compound & space group & case & functional & remark & result \\
\hline
WMoS$_{3}$Te & P3m1, #156 & neutral S-on-Mo antisite defect, 24-atom host supercell & PBE+D3(BJ) & doubtful: the moment doesn't fit the electron count, so bands are partly filled on this k-mesh & net spin moment of the cell 0.687 μB; largest spin moment on one atom 0.116 μB \\
CaH12O6I2 & P321 & Se substituting for I, 1 in 4 & PBE & - & net spin moment of the cell 1 μB; largest spin moment on one atom 0.318 μB \\
W4S3Se3Te2 & P3m1 & Sb substituting for Te (site 1 of 2), 1 in 6 & r2SCANh & doubtful & net spin moment of the cell 0.996 μB \\
α-Si3N4 & P31c & S substituting for N (site 4 of 4), 1 in 16 & HSE06 & doubtful & net spin moment of the cell 0.500 μB; largest spin moment on one atom 0.039 μB \\